Computed values

## Cd3SbCl3 (Pm)
r²SCAN results
E_f: -0.84 eV per atom

## WRe4Al (F-43m)
r²SCAN results
E_f: 0.29 eV per atom

## PbSnSTe (I-4m2)
r²SCAN results
atomic volume: 29.9 Å³/atom

## GeSc2S2Te2 (Pmm2)
PBEsol results
mean density of states in a window of roughly ±0.4 eV centred on EF: 0.129 states/eV per atom